Simulation summary

PBEsol at r2SCAN's lattice run on cubic Y₂O₃, Al-for-Y substitution, q = 0, point group C2 finished: average distance between the defect Al atom and 4 neighboring O atoms = 1.891 Å